* ScVTe2 (space group P-3m1): r²SCAN+rVV10 E_form -0.98 eV per atom
* Ni3TiO5 (space group P3, #143): r²SCAN+U E_form -1.88 eV per atom
* Al3Si (space group P21/m, #11): DFT-r2SCAN E_form 0.10 eV per atom
* BaAlSn3 (space group C2/m, #12): DFT-r2SCAN E_form -0.39 eV per atom
* BaMnFe4O8 (space group P-31m, #162): r²SCAN+U E_form -1.97 eV per atom
* LaYNiS5 (space group C2/m, #12): r²SCAN+rVV10 E_form -1.66 eV per atom
* LaV3SiBi (space group R-3m): DFT-r2SCAN E_form -0.41 eV per atom
* GaGeSi2N5 (space group P21/m, #11): DFT-r2SCAN E_form -0.75 eV per atom